Ir2La (Fd-3m) by PBE => electronic density of states near the Fermi level (within about 0.4 eV) 0.720 states/eV per atom
Al6Zr10O (P-31m), neutral vacant Zr site (VZr) (site 3 of 3), simulation box of 34 atoms by PBEsol => electronic density of states near the Fermi level (within about 0.4 eV) 0.908 states/eV per atom
LiTiO2 (I41/amd), neutral C interstitial, 32-atom cell by r2SCAN => electronic density of states near the Fermi level (within about 0.4 eV) 0.281 states/eV per atom
Zr2ScCN2 (P3m1) by PBEsol => electronic density of states near the Fermi level (within about 0.4 eV) 0.201 states/eV per atom
Ti3CN2 (P-3m1), Se-for-N substitution (SeN), 1 in every 8 substituted by PBE (remark: doubtful: the average over energy may be far from the value at the Fermi level itself, and can even change the other way) => electronic density of states near the Fermi level (within about 0.4 eV) 0.378 states/eV per atom
Nb2CN (R-3m), Zr-for-Nb substitution (ZrNb), 1 in every 14 substituted by r2SCAN => electronic density of states near the Fermi level (within about 0.4 eV) 0.306 states/eV per atom
NbTa3S8 (Cm), neutral vacant S site (VS) (site 4 of 4), simulation box of 24 atoms by PBE+D3(BJ) (remark: doubtful) => electronic density of states near the Fermi level (within about 0.4 eV) 0.515 states/eV per atom
Mn2Co21B6 (Fm-3m) by LDA => electronic density of states near the Fermi level (within about 0.4 eV) 1.284 states/eV per atom, degree of spin polarisation around E_F -10.57 %, highest spin magnetic moment among all atomic sites 2.011 μ_B
Si7C (P-43m), Ge-for-Si substitution (GeSi) (next to 1 C), 1 in every 28 substituted by PBEsol => electronic density of states near the Fermi level (within about 0.4 eV) 0.102 states/eV per atom
NbTaP2 (Cm), Hf-for-Nb substitution (HfNb) (site 1 of 3), 1 in every 9 substituted by PBEsol => electronic density of states near the Fermi level (within about 0.4 eV) 0.239 states/eV per atom
PtCoSi4 (R-3m), neutral Co-on-Pt antisite (CoPt), simulation box of 24 atoms by PBE => electronic density of states near the Fermi level (within about 0.4 eV) 0.250 states/eV per atom
Cd2BaSb2 (P-3m1), neutral vacant Ba site (VBa), simulation box of 30 atoms by PBEsol => electronic density of states near the Fermi level (within about 0.4 eV) 0.282 states/eV per atom